According to PBEsol+SOC, the LaCoSb2(1 0 0) surface in P4/nmm, #129 (6.5 Å film) (remark: doubtful) has a WF of 3.9 eV. According to PET-OMat-S (machine-learned potential), neutral S(Se) (site 7 of 7) in Ti2Sn2SSe7 in P3m1, #156 (36-atom cell, from the pure elements) (remark: doubtful: it includes the strain energy of another functional's geometry) has an E_f of -0.2 eV. At the r²SCAN+SOC level, the La3Zn2Sn2(0 1 0) surface in Immm, #71 (9.0 Å film) (remark: doubtful: it includes the strain energy of another functional's geometry) shows a surface energy σ of 1.1 J/m^2. According to r²SCAN+D3(BJ), neutral Li(i) in Sb3AsTe3 in C2/m, #12 (42-atom cell) has a DOS near E_F (about ±0.4 eV) of 0.344 states/eV per atom. At the hybrid DFT (HSE06) level, Ti8RuIr15Al8 in I-4m2, #119 shows a DOS near E_F (about ±0.4 eV) of 0.178 states/eV per atom. According to HISS, the Sr2Sn2Bi(1 1 0) surface in Cmmm, #65 (13.1 Å film) has a WF of 3.3 eV. At the PBEsol+DMFT level, the FeCo3(10-10) surface in P-3m1, #164 (4.2 Å film) shows a max. long-lived d moment (PM state) of 2.329 Bohr magnetons and a maximum short-time (τ = 0) d-shell moment of 2.644 Bohr magnetons. According to rVV10, Y(Bi) in rhombohedral bismuth(III) selenide (1 in 14) has a substitutional energy of -3.6 eV.